Computed values

Compound	Space group	Functional	Remark	Energy difference ΔE with respect to the R3̄m phase [meV per atom]
ordered Si₀.₅Sn₀.₅	P6₃mc, hexagonal	GFN1-xTB (tight binding)	-	150.1
wurtzite gallium phosphide	P6₃mc, hexagonal	MS2	-	-125.0
ordered Mg₀.₇₅Zn₀.₂₅O	P4/mmm, tetragonal	GGA-PBE	doubtful: it includes the strain energy of another functional's geometry	-3.08
cadmium chloride	P4̄m2, tetragonal	PBE+D3(BJ)	-	82.57
B2 CoFe	Pm3̄m, cubic	r²SCAN	doubtful: it includes the strain energy of another functional's geometry	-249.1
wurtzite Si₀.₅Ge₀.₅	-	r²SCAN	-	19.73
sodium cobalt oxide	R3m, rhombohedral	GGA-PBE	-	32.33
ordered Hf₀.₅Zr₀.₅O₂	Cmmm, orthorhombic	MACE-MPA-0 (machine-learned potential)	-	-38.92